{"compound": "HgHfO₃", "space_group": "R3̄c", "system": "compare: mixture", "method": "PBE against the same mixture", "energy in PBE above the mixture of its competing phases [meV per atom]": 87}
{"compound": "LaPrN₂", "space_group": "P3m1", "system": "compare: mixture", "method": "PBE against the same mixture", "energy in PBE above the mixture of its competing phases [meV per atom]": 17}
{"compound": "BaBeSi", "space_group": "P6₃/mmc", "system": "compare: mixture", "method": "PBE against the same mixture", "energy in PBE above the mixture of its competing phases [meV per atom]": 134}
{"compound": "demicheleite-(Cl) (BiSCl)", "space_group": "Pnma", "system": "compare: mixture", "method": "PBE against the same mixture", "energy in PBE above the mixture of its competing phases [meV per atom]": -40}
{"compound": "Ra(N₃)₂ (radium azide)", "space_group": "C2/c", "system": "compare: mixture", "method": "PBE against the same mixture", "energy in PBE above the mixture of its competing phases [meV per atom]": 60}
{"compound": "rhombohedral lead zirconate", "space_group": "R3c", "system": "compare: mixture", "method": "PBE against the same mixture", "energy in PBE above the mixture of its competing phases [meV per atom]": 20}
{"compound": "ThSnF₆", "space_group": "P3", "system": "compare: mixture", "method": "PBE against the same mixture", "energy in PBE above the mixture of its competing phases [meV per atom]": 41}